Calculated properties

Crystal, System, Method, Remark, ¹¹⁵In nuclear quadrupole coupling constant [MHz], Atomic spin population (Voronoi partitioning) [electrons]
c-In₂O₃, "gold at the indium position, charge +1, spin 1/2, on the In site with 6 O at a mean 2.18 Å, about Ci symmetry, nucleus: In with 6 O at 2.11 to 2.23 Å, 3.84 Å from the atom with the most spin, mean of 2 alike", DD-PBE0 on HSE06 geometries, this charge is never the stable one, -139, 0.000